Simulation summary

## Ru(0001) bonded to rutile-structured SnO2(110)
r2SCAN+rVV10 results
equilibrium interface separation deq: 1.72 angstrom

## trigonal CdAs2O6(10-10)/eulytite-type Bi4Ge3O12(100) interface
r2SCAN+rVV10 results
work of separation per unit area: 0.99 J/m2
shortest distance across the interface: 1.83 angstrom
dipole-induced potential shift at the interface: 0.37 eV

## In0.9375Ga0.0625As0.0625P0.9375/In0.625Al0.375As0.8125P0.1875 heterostructure (substrate: InP(001))
HSE06 with spin–orbit coupling results
conduction band discontinuity ΔEc (positive if higher in the second layer): 0.158 eV
valence band discontinuity ΔEv (positive if higher in the first layer): -0.133 eV
calculated Eg(first layer): 1.301 eV
calculated Eg(second layer): 1.326 eV

## Te in place of Ge or Si at the interface of PtSi(110) on Si0.5Ge0.5(111), 1.25×10¹⁴ per cm²
HSE results
remark: a nearly equal site gives another shift; the reference site may not be converged; a lone dopant may differ; an idealized interface; the same calculation in r2SCAN failed its lab check
interface segregation energy with respect to a bulk-like site in Si0.5Ge0.5: -2.03 eV
interface segregation energy with respect to a bulk-like site in PtSi: -2.61 eV
partitioning energy (bulk PtSi minus bulk Si0.5Ge0.5): 0.58 eV

## α-Li3N(10-10)/triclinic Nb2Se9(010) interface
r2SCAN+rVV10 with HSE06 band edges results
valence band discontinuity ΔEv (positive if higher in the film): -0.37 eV
conduction band discontinuity ΔEc (positive if higher in the film): 0.15 eV

## monoclinic HgCdO2(11-1)/tetragonal InGaP2(100) [zincblende (110)] interface
r2SCAN+rVV10 with HSE06 band edges results
valence band discontinuity ΔEv (positive if higher in the film): -1.32 eV
conduction band discontinuity ΔEc (positive if higher in the film): -1.25 eV

## Y contact to AlN(10-10)
r2SCAN with HSE06 band edges results
remark: this method failed its lab check
Schottky barrier Φn: 2.05 eV
Schottky barrier Φp: 3.56 eV

## defect chalcopyrite ZnAl2Te4(100)/cubic GaP(100) interface
r2SCAN+rVV10 with HSE06 band edges results
valence band discontinuity ΔEv (positive if higher in the film): 0.03 eV
conduction band discontinuity ΔEc (positive if higher in the film): 0.01 eV

## NiTe2 contact to single-layer PdSe2
r2SCAN+rVV10 results
unrelaxed work of separation W_sep: 0.332 J/m2
interfacial separation d_int: 3.085 angstrom
contact work function: 4.659 eV
vacuum-level shift ΔE_vac upon sheet adsorption: 0.062 eV

## Rh3Te2 on 4H-SiC(0001)
r²SCAN results
interfacial energy γ: 0.67 J/m2

## cubic Sc2O3(100)/rhombohedral SrZrN2(10-14) interface
r2SCAN+rVV10 with HSE06 band edges results
valence band discontinuity ΔEv (positive if higher in the film): -2.68 eV
conduction band discontinuity ΔEc (positive if higher in the film): 1.86 eV

## amorphous SiO2/predominantly crystalline HfO2 with an oxide layer of 75% scandium and 25% germanium
r2SCAN with HSE06's opening results
remark: a learned potential made the glass
calculated slab Eg: 4.961 eV

## largely disordered Ti3Tl gate on ZrO2, with 7 O/nm² at the interface
r²SCAN results
remark: a learned potential made the glass; this method failed its lab check
WF_eff: 3.690 eV

## InAs/ZnTe heterostructure (substrate: InAs(110))
HSE06 with spin–orbit coupling results
remark: this method failed a lab check: barrier for electrons
conduction band discontinuity ΔEc (positive if higher in the second layer): 1.566 eV

## NaNbO3/La0.5Bi0.5Al0.5Lu0.5O3 on NaNbO3(001)
a dielectric-dependent hybrid with spin–orbit coupling results
valence band discontinuity ΔEv (positive if higher in the first layer): -0.890 eV
calculated Eg(first layer): 3.531 eV
calculated Eg(second layer): 3.629 eV

## chalcopyrite CuInTe2(110)/cubic GaSb(110) interface
r2SCAN+rVV10 with HSE06 band edges results
valence band discontinuity ΔEv (positive if higher in the film): -0.39 eV

## Pt3Sn(111) on CaCO3(10−14) (calcite structure)
r2SCAN+rVV10 with HSE06 band edges results
Schottky barrier Φn: 4.58 eV

## Au(111) on Li3PO4(110) (lithiophosphate structure)
r2SCAN+rVV10 with HSE06 band edges results
Schottky barrier Φn: 5.60 eV

## Bi(0001) bonded to rock salt-structured NaCl(110)
r2SCAN+rVV10 with HSE06 band edges results
Schottky barrier Φn: 3.18 eV

## monoclinic ScAl3N4(010)/hexagonal WN(0001) interface, which rearranged
r2SCAN+rVV10 results
remark: this method missed its lab check
film material's bulk k-value (static, out-of-plane): 9.08
clamped-ion bulk permittivity of the film material in the film thickness direction: 4.82

## largely disordered LaMg gate on Al2O3, with 4.5 O/nm² at the interface
r²SCAN results
remark: a learned potential made the glass; this method failed its lab check
WF_eff: 3.073 eV

## Ni(111) on ZnAl2O4(001) (spinel structure)
r2SCAN+rVV10 with HSE06 band edges results
Schottky barrier Φn: 2.44 eV

## PdGa5 on β-Ga2O3(001)
r²SCAN results
interfacial energy γ: 0.85 J/m2

## Co(0001) on Ga2O3(0001) (corundum structure)
r2SCAN+rVV10 with HSE06 band edges results
Schottky barrier Φn: 2.12 eV

## TaN(10-11) (P-62m)/tetragonal NbO2(100) interface
r2SCAN+rVV10 results
shortest distance across the interface: 1.94 angstrom
dipole-induced potential shift at the interface: 0.03 eV

## In0.5Al0.5P/In0.5Ga0.5P(001) heterojunction with an interfacial Cl interstitial, 1.55 x 10^14 cm^-2
HSE results
partitioning energy (bulk In0.5Al0.5P minus bulk In0.5Ga0.5P): -0.14 eV

## SiO2(001) (P41212)/hexagonal GaN(10-10) interface
r2SCAN+rVV10 with HSE06 band edges results
valence band discontinuity ΔEv (positive if higher in the film): -2.44 eV
conduction band discontinuity ΔEc (positive if higher in the film): 1.92 eV
experiment: the interface of GaN with SiO2: valence band offset = 2 eV (GaN's edge is the higher, MBE film, in situ XPS/UPS), conduction band offset = 3.6 eV (SiO2's edge is the higher, MBE film, in situ XPS/UPS)

## C2/m CuNbO3(110) on Pnnm CaCl2(100)
r2SCAN+rVV10 with HSE06 band edges results
valence band discontinuity ΔEv (positive if higher in the film): 1.41 eV
conduction band discontinuity ΔEc (positive if higher in the film): -3.39 eV

## monoclinic TaTe2(20-1) on an InSe(0001) (P-6m2) substrate
r2SCAN+rVV10 with HSE06 band edges results
remark: this method failed a lab check: a barrier's change between two metals on one substrate
Schottky barrier Φn: 0.39 eV
Schottky barrier Φp: 0.71 eV

## L12 ThRh3(100)/orthorhombic MgB4(101) interface
r2SCAN+rVV10 results
remark: this method failed a lab check: work of separation
work of separation per unit area: 4.03 J/m2

## Zr3Si2 on Si(001), with segregated O
r²SCAN results
interfacial energy γ: -0.27 J/m2

## tetragonal Ba2Nb5O9(001)/hexagonal Si3N4(10-10) interface
r2SCAN+rVV10 results
remark: this method failed a lab check: work of separation
work of separation per unit area: 2.00 J/m2